Computed values

1. Ca3Cu7MgZn intermetallic in R-3m, no. 166: PET-OMAD-S (machine-learned potential) ΔE_f -0.11 eV/atom
2. Cd3Mg3S5Te in Cm, no. 8: DFT-HSE06 calculated largest gap near E_F 2.109 eV, calculated electronic gap between occupied and empty levels 2.109 eV
3. ordered K1.25Na0.75O in Imm2, no. 44: DFT (LDA) electron band mass 0.32 mₑ
4. Au3Ag8 intermetallic, (100)-cut slab, film thickness ~9 Å, {510}-oriented with respect to the parent cubic axes, Pd in place of the outermost Ag: DFT-PBEsol work function 4.68 eV